Simulation summary

Within HSE06+BSE, CsNaBr2 [P4/nmm, #129] (+1.5% biaxial strain in the (001) plane, other dimensions held) is found to have a refractive index at 589 nm including excitonic effects of 1.822.
W2MoSiC4 [P3m1] (-3% biaxial strain in the (0001) plane, other dimensions held) was studied in HISS, where its DOS near E_F (about ±0.4 eV) equals 0.341 states/eV per atom.
Within PET-MAD-S 1.6 (machine-learned potential), LaZnGa [P6_3mc, #186] is found to have a bulk modulus of 59 GPa.
Within CHGNet 0.3.0 (machine-learned potential), Sr4AgCu3 [Pmm2, #25] (-0.5% uniaxial strain along [100]) is found to have a total energy per atom referenced to zero strain of 0.050 meV per atom and a uniaxial stress (tension positive) of -0.106 GPa.
C10H20MgO12 [P-1, #2] was studied in optB88-vdW, where its calculated direct gap E_g,dir equals 3.185 eV.
rhombohedral MoS2 was studied in non-SCC DFTB+LJ (tight binding), where its electron band mass equals 0.86 m0. Experimentally, MoS2 (P63/mmc) has an electron mass of 0.85 m_e (approximate, electron-doped surface layer, density of order 1e13 cm-2, ARPES).
rock-salt TaC [Fm-3m, #225] was studied in HSE06 hybrid DFT, where its bulk modulus equals 353 GPa. Measurements on it find a bulk modulus of 330 GPa.
Rb2HgF6 [Fm-3m, #225] was studied in MS0, where its heat of formation equals -1.8 eV per atom.
Mn2ZnGa [P4/mmm] was studied in DFT-LDA, where its net magnetic moment μ equals 1.2 μB per atom.
C5H5BO4 [P2_1/c, #14] (+2.4% biaxial strain in the (001) plane) was studied in r2SCAN+D3(BJ)-ATM, where its directionally averaged hole effective mass (harmonic mean) equals 2.667 m0, its total energy per atom referenced to zero strain equals 0.949 meV per atom and its average in-plane normal stress (+ tensile, − compressive) equals 0.612 GPa.
Within DFT (PBEsol), Rh8Ge [I4/mmm, #139] (-3% biaxial strain in the (110) plane) is found to have a DOS near E_F (about ±0.2 eV) of 1.364 states/eV per atom, a total energy per atom referenced to zero strain of 24.77 meV per atom and an average in-plane normal stress (+ tensile, − compressive) of -10.84 GPa.
Fr4Mg2Se3O [Cm, #8] was studied in PET-MAD-S 1.6 (machine-learned potential), where its lowest zone-centre optic mode frequency (negative when imaginary) equals 11.43 cm^-1.